r²SCAN predicts that a TiN/InAlAs2 (110) Schottky junction has an interface energy of 1.75 J/m².
r²SCAN+rVV10 with HSE06 band edges gives P63/mmc MoS2(0001) on R-3 Ba2BiSbO6(0001) a valence offset (film less substrate) of -0.597 eV and a conduction offset (film less substrate) of -1.85 eV.
r²SCAN+rVV10 gives BaTe3 (100) [P-421m] with a Ta (110) [Im-3m] overlayer a shortest distance across of 2.72 Å and an interface dipole of -0.451 eV.
r²SCAN predicts that the Lu4Ca3O9 (01-12) surface (R32) has a surface energy of 1.18 J/m2.
r²SCAN+rVV10 with HSE06 band edges gives R-3c Ga2O3(01-12) on P-43m Cu3TaS4(110) a valence offset (film less substrate) of -2.41 eV and a conduction offset (film less substrate) of -0.627 eV.
r²SCAN+rVV10 with HSE06 band edges predicts that the Au (110) [Fm-3m]/PrNbO4 (010) [C2/c] interface, fit 3 (remark: this method failed a lab check: a barrier's change between two metals on one substrate; 4f levels left out) has an electron barrier of 1.60 eV and a hole barrier of 3.64 eV.
r²SCAN+rVV10 predicts that Ag (001) on bixbyite-type Y2O3 (110) has a spacing of 2.37 Å.
r²SCAN predicts that ZnAlSbTe (R3m) has a density of 4.88 g/cm³, an energy above competing phases of 9 meV/atom and a cohesive energy of 2.88 eV/atom.
r²SCAN predicts that WZr on top of a-HfSiO4 (remark: a learned potential made the glass; this method failed a lab check: effective work function on HfO₂) has an effective work function of 3.91 eV.
r²SCAN gives a Mo3Si/InAlP2 (001) Schottky junction an interface energy of 1.15 J/m².
r²SCAN+rVV10 predicts that La2Hf2O7 (110) [Fd-3m] with a LaAlO3 (10-14) [R-3c] overlayer has a work of separation of 1.05 J/m², a shortest distance across of 2.04 Å and an interface dipole of 0.606 eV.
r²SCAN+rVV10 predicts that BaMg2As2 (0001) [P-3m1] with a Mo3Ga (111) [Pm-3n] overlayer (remark: this method failed a lab check: work of separation) has a work of separation of 2.19 J/m².